DFT results

* Ga5AlN5P [P3m1], oxygen atom occupying a nitrogen lattice site (O(N)) (site 1 of 5), 6.67% O doping: PBEsol+D3(BJ) density of electronic states g(E) within roughly 0.4 eV on either side of the Fermi level 0.105 states/eV per atom